formula; case; theory; remark; result
gas-phase dissociation MoCp(CO)⁺ → Mo(CO)⁺ + Cp; -; ωB97M-V//ωB97X-D3(BJ); not checked against measurements; D(0 K) 3.91 eV
gas-phase reaction LiCp + H2O → Li(OH) + CpH; -; ωB97M-V//PBE0-D3(BJ); "not checked against measurements; the saddle lies below the separated products; the barrier from the reactants' complex may be much higher"; "single-step enthalpy barrier at 298 K from separated reactants 41.7 kJ/mol; Gibbs free energy of activation at 298 K and 1 bar (one step, relative to separated reactants) 76 kJ/mol; Gibbs free energy of activation at 500 K and 1 bar (one step, relative to separated reactants) 100 kJ/mol; Gibbs free energy of activation at 700 K and 1 bar (one step, relative to separated reactants) 123 kJ/mol"
bare (0001) face of ruthenium; "H2O adsorbed on a full inhibitor layer of methoxytrimethylsilane (bound by SiMe3(OMe) → SiC4H11O* + ½ H2; 2.5 per nm²), lateral cell area: 1.57 nm²"; r2SCAN+rVV10; "this method missed its lab check on layers' densities and losses; includes a rearrangement of the surface; some of the layer's molecules broke further as it was packed"; molecular ΔE_ads (negative for binding) -0.51 eV
indium antimonide-I; Hf_In, Δμi = 0 for all elements, relative to the elemental phases; HSE06; "an unsure finite-size correction; a hybrid suits this metal reservoir poorly; not checked against measurements"; "E_form (EF at midgap) 0.73 eV; defect charge state q (EF at midgap) 1 e; energy of formation for net charge +1 with the electron chemical potential at the VBM 0.55 eV"
the gas-phase reaction HfCp2Cl2 + Si(OH)2(OSiH3)2 → Hf(OSi(OH)(OSiH3)2)Cp2Cl + HCl; "second reactant: a molecular model of a geminal silanol; surface modeled: silica"; r2SCAN-D4//ωB97X-D3(BJ); not checked against measurements; heat of reaction ΔH at 298 K -3.5 kJ/mol
a-InGaZnO4 cooled at a rate of 270 × 10¹² K/s; "Zn atom (with a share of the trapped electrons; neighbours O at 1.97, 2.13 and 2.17 Å; nearest metal In at 2.63 Å; 1.83 Å from the defect) at an O vacancy holding one H (charge -1; as H on metal; the missing O was bonded to 2 In, 1 Ga and 1 Zn; nearest metals Zn at 1.8 Å, In at 1.8 Å, Ga at 1.9 Å, In at 2.7 Å and Ga at 3.3 Å)"; r²SCAN; "not checked against measurements; a learned potential made the glass; it may ionize in a larger cell; metals trap two of the electrons, and in HSE06 such forms are almost never as stable as charge +1; includes a lasting rearrangement of the glass; without the cell's charged background, about 0.2 eV higher per unit of positive charge; with the core hole its sign may differ"; "initial-state Zn 1s core-level binding energy shift relative to the Zn average in the defect-free film 0.52 eV; initial-state ΔBE(Zn 1s) vs. the same atom without the defect 0.17 eV"
the reaction MoO2Br2* + Si* → MoO2Br* + SiBr* on Si-terminated tetragonal MoSi2(112); -; rev-vdW-DF2; this method missed its lab check; Ea relative to separately adsorbed reactants 0.98 eV
Hf⁺ + S⁻ ion-pair channel in gas-phase electron–HfS collisions; -; CCSD(T)//ωB97X-D3(BJ); "not checked against measurements; includes a large, rough spin-orbit shift; an atom's spin-orbit lowering may be too small"; thermochemical reaction threshold ΔE(0 K) 10.44 eV